Calculated properties

Task: estimate the hybrid DFT (HSE06) result for tetragonal Sr2SeH2 (space group No. 139) (on the lattice of Sr2TeH2).
Answer: calculated smallest direct gap 3.258 eV